Calculated properties

* amorphous Si53Al47 oxide: r2SCAN+rVV10 (remark: a learned potential made the glass) harmonic heat capacity (100 K) 0.255 J/(g K), harmonic heat capacity (150 K) 0.414 J/(g K), harmonic heat capacity (200 K) 0.551 J/(g K), harmonic heat capacity (250 K) 0.665 J/(g K), harmonic heat capacity (300 K) 0.759 J/(g K), harmonic heat capacity (400 K) 0.899 J/(g K)